crystal  symmetry  method  result
BBrO3Pb2  No. 150  r2SCAN+rVV10  density-of-states mass of the electrons 1.95 mₑ; electron mass in the lightest direction 0.79 mₑ; electron mass in the heaviest direction 0.95 mₑ; electrons' distance to the next band at their edge 1.46 eV; density-of-states mass of the holes 4.04 mₑ; hole mass in the lightest direction 1.08 mₑ
Si: silicon with 1 As and 1 C added, and 3 Si removed, structure 323f51  -  Ours   (PBEsol)  energy from the start -0.24 eV
Li2AcRh3  P6/mmm  r2SCAN meta-GGA  density 8.94 g/cm³; cohesive energy 4.16 eV/atom; states at Fermi level 0.85 per eV per atom
GaN: GaN with 1 F, 1 O and 2 H added, and 1 Ga and 1 N removed, in charge state −1, structure 0a6bfa  -  Ours   (PBEsol)  energy from the start 0.35 eV